Calculated properties

DFT-r2SCAN run on YPd2Al (P63/mmc), (0001)-plane biaxial strain: -1% finished: calculated E_gap = 0.00 eV
WC run on V4CrFe3 (P4/mmm) finished: calculated E_gap = 0.00 eV
vdW-DF run on lithium tantalate (R-3c) finished: calculated E_gap = 3.32 eV; vs observed: LiTaO3 (R3c): band gap 4.6 eV
r2SCANh run on ordered SrPb2O2Br0.5Cl1.5 (P1), (001)-plane biaxial strain: -2% finished: calculated E_gap = 3.23 eV
DFT-HSE06 run on antiperovskite Ca3SnO, uniaxial [111] strain of +1.5% finished: calculated E_gap = 0.46 eV
WC run on CoNi5S8 (F-43m), uniaxial [110] strain of +1.6% finished: calculated E_gap = 0.00 eV
DFT-HSE06 run on Na2LiSbSe4 (I-4), lattice parameters set to Na2LiPSe4 values finished: calculated E_gap = 2.25 eV
B1WC run on CdPbO3 (R-3) finished: calculated E_gap = 1.07 eV
DFT-HSE06 run on In5GaSb5As (P3m1), (0001)-plane biaxial strain: +1.5% finished: calculated E_gap = 0.16 eV
HSE12 run on ordered In0.875Al0.125N (Amm2) finished: calculated E_gap = 1.28 eV
vdW-DF run on AsCl3 (R-3), at 1.5 GPa finished: calculated E_gap = 3.13 eV
PBE0 run on nickel tantalate (P42/mnm) finished: calculated E_gap = 5.03 eV
DFT-HSE06 run on Be4FeSi (F-43m) finished: calculated E_gap = 1.23 eV
DFT-PBEsol run on TiFe2AlO6 (P4/mmm) (remark: doubtful) finished: calculated E_gap = 0.00 eV
HSEsol run on SnInScTe4, nanosheet finished: calculated E_gap = 0.21 eV
HSE12s run on Ag2HgSiSe3Te (Cm), (010)-plane biaxial strain: +0.75% finished: calculated E_gap = 0.82 eV
MGGAC run on IrGa2Al6 (P-62m) finished: calculated E_gap = 0.00 eV
AM05 run on TiZrCN (R3m) finished: calculated E_gap = 0.00 eV
rev-vdW-DF2 run on PNO2F6 (C2/m), at 2 GPa finished: calculated E_gap = 3.43 eV
SCAN0 run on barium stannate (R-3), under 10 GPa pressure finished: calculated E_gap = 5.84 eV; vs observed: BaSnO3 (perovskite, Pm-3m) at ambient pressure: band gap 3.1 eV
DFT-r2SCAN run on Na2NiS2 (Ibam) (remark: not the ground state) finished: calculated E_gap = 0.00 eV
DFT-HSE06 run on ordered Cd0.25Hg0.75S (P-43m) finished: calculated E_gap = 0.78 eV
DFT-HSE06 run on WIr (Cmmm), strained +4.5% in shear between [001] and [100] finished: calculated E_gap = 0.00 eV
DFT-PBEsol run on LaCuPb (P63mc), (10-10)-plane biaxial strain: -0.75% finished: calculated E_gap = 0.00 eV
evGW0@r2SCAN run on ordered AlP0.5As0.5 (Pmn21), uniaxial [010] strain of +2.4% finished: calculated E_gap = 2.28 eV
DFT-HSE06 run on Na3MoO4 (I-42m) finished: calculated E_gap = 2.06 eV
GW (G₀W₀@r2SCAN) run on ordered Mg0.4Cd0.6S0.4Te0.6 (R3m) finished: calculated E_gap = 1.56 eV
AM05 run on WO3 (P4/nmm) finished: calculated E_gap = 0.40 eV; vs observed: WO3 (P21/c): band gap 2.8 eV (n-type)
PBEsol+D3 run on HgSb2SeSCl2 (Cm), (100)-plane biaxial strain: -1% finished: calculated E_gap = 0.94 eV
DFT-r2SCAN run on Hg2Mg3S4Se (I-4m2) finished: calculated E_gap = 1.74 eV
HSEsol run on CdPb4Se2Te3 (C2/m), under 1.5 GPa pressure finished: calculated E_gap = 0.67 eV
DFT-HSE06 run on AgBiS (P1), at 8 GPa finished: calculated E_gap = 0.00 eV